Simulation summary

According to r²SCAN+rVV10, orthorhombic CsYZnTe₂Se (Cmcm, orthorhombic) has a V/N of 32.9 A^3/atom. According to r²SCAN+rVV10, C12H19NO4 (P21) has a V/N of 8.2 A^3/atom.